Relaxed structures from a DFT study of CN adsorbed on Si-terminated HfSi(210) (axes b < c < a)

They can include metastable forms and reference structures, such as a clean host or a free molecule. Learned potentials proposed many of the starting structures, and made any amorphous part.

A slab (CHf24NSi24), relaxed in rev-vdW-DF2 with the first 20 atoms held:
50
Lattice="11.48 0 0 -4.7718 9.3161 0 0 0 20" pbc="T T F"
Si 0.788 1.233 6
Si 4.815 4.577 6
Si -1.598 5.891 6
Si 2.429 9.235 6
Hf 9.566 1.217 6.156
Hf 3.223 2.393 6.156
Hf 7.18 5.875 6.156
Hf 0.837 7.051 6.156
Hf 6.514 2.595 6.669
Hf 0.172 3.771 6.669
Hf 4.129 7.253 6.669
Hf -2.214 8.428 6.669
Si 4.923 0.411 6.825
Si 8.95 3.754 6.825
Si 2.537 5.069 6.825
Si 6.564 8.412 6.825
Si 2.329 3.303 8.543
Si 7.395 4.618 8.543
Si -0.057 7.961 8.543
Si 5.009 9.276 8.543
Hf 2.299 9.28 8.738
Hf 0.738 1.111 8.754
Hf 4.689 4.604 8.752
Hf -1.649 5.769 8.757
Hf 4.03 1.347 9.212
Hf 9.177 2.483 9.243
Hf 1.639 5.991 9.218
Si 0.068 3.762 9.344
Hf 6.802 7.146 9.258
Si 4.077 7.171 9.337
Si 6.465 2.519 9.416
Si -2.306 8.425 9.359
Hf 2.239 3.367 11.158
Hf 7.387 4.54 11.196
Si 2.614 7.933 11.182
Hf 5.012 9.192 11.187
Si -0.143 2.092 11.347
Hf -0.128 8.031 11.303
Si 4.976 3.327 11.366
Si -2.527 6.744 11.38
Hf 1.564 0.082 11.631
Hf -0.782 4.754 11.623
Hf 4.36 5.892 11.62
Hf 6.737 1.192 11.816
Si 3.867 1.287 11.934
Si 1.636 5.86 12.039
Si 9.055 2.55 12.054
Si 6.648 7.191 12.067
C 0.811 8.887 13.188
N 6.333 0.288 13.807

A slab (CHf24NSi24), relaxed in rev-vdW-DF2 with the first 20 atoms held:
50
Lattice="11.48 0 0 -4.7718 9.3161 0 0 0 20" pbc="T T F"
Si 0.788 1.233 6
Si 4.815 4.577 6
Si -1.598 5.891 6
Si 2.429 9.235 6
Hf 9.566 1.217 6.156
Hf 3.223 2.393 6.156
Hf 7.18 5.875 6.156
Hf 0.837 7.051 6.156
Hf 6.514 2.595 6.669
Hf 0.172 3.771 6.669
Hf 4.129 7.253 6.669
Hf -2.214 8.428 6.669
Si 4.923 0.411 6.825
Si 8.95 3.754 6.825
Si 2.537 5.069 6.825
Si 6.564 8.412 6.825
Si 2.329 3.303 8.543
Si 7.395 4.618 8.543
Si -0.057 7.961 8.543
Si 5.009 9.276 8.543
Hf 0.748 1.106 8.736
Hf 2.309 9.263 8.746
Hf 4.684 4.605 8.763
Hf -1.653 5.774 8.771
Hf 4.028 1.341 9.227
Hf 9.178 2.493 9.221
Hf 1.646 6.003 9.243
Hf 6.791 7.142 9.244
Si 6.456 2.522 9.342
Si 0.085 3.766 9.344
Si 4.066 7.174 9.356
Si -2.308 8.435 9.414
Si -0.208 2.076 11.178
Hf 7.382 4.518 11.184
Hf -0.129 7.952 11.184
Hf 4.989 9.169 11.178
Hf 2.229 3.311 11.288
Si 4.974 3.307 11.388
Si -2.534 6.736 11.381
Si 2.573 7.963 11.352
Hf 6.79 1.237 11.6
Hf -0.79 4.744 11.627
Hf 4.355 5.886 11.624
Hf 1.575 0.12 11.855
Si 4.133 1.134 11.938
Si 9.071 2.538 12.054
Si 1.606 5.852 12.071
Si 6.651 7.174 12.054
C 1.758 2.173 13.202
N 1.432 1.184 13.807

A slab (CHf24NSi24), relaxed in rev-vdW-DF2 with the first 20 atoms held:
50
Lattice="11.48 0 0 -4.7718 9.3161 0 0 0 20" pbc="T T F"
Si 0.788 1.233 6
Si 4.815 4.577 6
Si -1.598 5.891 6
Si 2.429 9.235 6
Hf 9.566 1.217 6.156
Hf 3.223 2.393 6.156
Hf 7.18 5.875 6.156
Hf 0.837 7.051 6.156
Hf 6.514 2.595 6.669
Hf 0.172 3.771 6.669
Hf 4.129 7.253 6.669
Hf -2.214 8.428 6.669
Si 4.923 0.411 6.825
Si 8.95 3.754 6.825
Si 2.537 5.069 6.825
Si 6.564 8.412 6.825
Si 2.329 3.303 8.543
Si 7.395 4.618 8.543
Si -0.057 7.961 8.543
Si 5.009 9.276 8.543
Hf 0.732 1.117 8.753
Hf 4.697 4.645 8.767
Hf -1.646 5.771 8.758
Hf 2.306 9.257 8.765
Hf 4.004 1.302 9.184
Hf 9.179 2.481 9.249
Hf 1.649 6.005 9.247
Hf 6.782 7.143 9.245
Si 6.456 2.497 9.336
Si 0.07 3.764 9.342
Si -2.323 8.407 9.342
Si 4.075 7.188 9.425
Si 4.791 3.21 11.038
Hf 2.193 3.339 11.179
Hf 7.341 4.561 11.224
Hf -0.133 8.018 11.182
Hf 4.984 9.228 11.197
Si -0.141 2.088 11.346
Si -2.521 6.76 11.338
Si 2.584 8.002 11.398
Hf 1.582 0.109 11.607
Hf -0.779 4.765 11.63
Hf 6.716 1.374 11.742
Hf 4.458 5.803 11.79
Si 6.686 7.309 12.007
Si 3.94 1.191 12.055
Si 9.112 2.564 12.069
Si 1.629 5.872 12.072
C 6.159 3.209 12.757
N 5.692 4.388 12.891

A slab (CHf24NSi24), relaxed in rev-vdW-DF2 with the first 20 atoms held:
50
Lattice="11.48 0 0 -4.7718 9.3161 0 0 0 20" pbc="T T F"
Si 0.788 1.233 6
Si 4.815 4.577 6
Si -1.598 5.891 6
Si 2.429 9.235 6
Hf 9.566 1.217 6.156
Hf 3.223 2.393 6.156
Hf 7.18 5.875 6.156
Hf 0.837 7.051 6.156
Hf 6.514 2.595 6.669
Hf 0.172 3.771 6.669
Hf 4.129 7.253 6.669
Hf -2.214 8.428 6.669
Si 4.923 0.411 6.825
Si 8.95 3.754 6.825
Si 2.537 5.069 6.825
Si 6.564 8.412 6.825
Si 2.329 3.303 8.543
Si 7.395 4.618 8.543
Si -0.057 7.961 8.543
Si 5.009 9.276 8.543
Hf 0.775 1.092 8.717
Hf 4.69 4.613 8.748
Hf 2.305 9.264 8.747
Hf -1.65 5.766 8.788
Hf 4.024 1.338 9.248
Hf 9.141 2.486 9.189
Hf 1.643 6.002 9.247
Hf 6.803 7.138 9.245
Si 6.438 2.52 9.348
Si 4.069 7.175 9.333
Si 0.06 3.784 9.376
Si -2.294 8.423 9.419
Si -0.291 1.971 11.007
Hf 2.243 3.347 11.235
Hf 7.409 4.527 11.187
Hf -0.11 7.985 11.198
Hf 4.981 9.138 11.184
Si 4.973 3.326 11.335
Si 2.589 8.005 11.323
Si -2.47 6.721 11.419
Hf 6.771 1.246 11.611
Hf 4.401 5.92 11.613
Hf 1.581 0.224 11.79
Hf -0.662 4.657 11.779
Si 4.088 1.172 12.037
Si 9.052 2.514 12.034
Si 1.697 5.957 12.06
Si 6.709 7.199 12.075
C 1.032 2.087 12.829
N 0.64 3.279 12.949

A slab (CHf24NSi24), relaxed in rev-vdW-DF2 with the first 20 atoms held:
50
Lattice="11.48 0 0 -4.7718 9.3161 0 0 0 20" pbc="T T F"
Si 0.788 1.233 6
Si 4.815 4.577 6
Si -1.598 5.891 6
Si 2.429 9.235 6
Hf 9.566 1.217 6.156
Hf 3.223 2.393 6.156
Hf 7.18 5.875 6.156
Hf 0.837 7.051 6.156
Hf 6.514 2.595 6.669
Hf 0.172 3.771 6.669
Hf 4.129 7.253 6.669
Hf -2.214 8.428 6.669
Si 4.923 0.411 6.825
Si 8.95 3.754 6.825
Si 2.537 5.069 6.825
Si 6.564 8.412 6.825
Si 2.329 3.303 8.543
Si 7.395 4.618 8.543
Si -0.057 7.961 8.543
Si 5.009 9.276 8.543
Hf 0.748 1.101 8.742
Hf 4.694 4.629 8.735
Hf -1.651 5.762 8.762
Hf 2.298 9.28 8.766
Hf 4.027 1.332 9.214
Hf 9.187 2.475 9.24
Hf 1.644 6.004 9.242
Hf 6.797 7.149 9.246
Si 0.079 3.764 9.336
Si -2.305 8.408 9.347
Si 6.463 2.524 9.399
Si 4.068 7.192 9.361
Si 4.886 3.323 11.196
Hf 2.234 3.358 11.171
Hf -0.155 8.005 11.179
Hf 5.004 9.196 11.191
Si -0.091 2.071 11.287
Hf 7.358 4.495 11.306
Si -2.533 6.724 11.376
Si 2.565 7.993 11.35
Hf 1.6 0.075 11.62
Hf -0.778 4.738 11.631
Hf 4.359 5.901 11.628
Hf 6.739 1.279 11.809
Si 3.959 1.225 12.024
Si 9.192 2.502 12.01
Si 1.611 5.869 12.068
Si 6.651 7.213 12.054
C 6.904 3.321 13.184
N 6.643 2.304 13.78
